First-principles data

Formula	Symmetry	Functional	Compression modulus [GPa]
Mg₃HgTe₃Se	R3m	GGA-PBEsol	38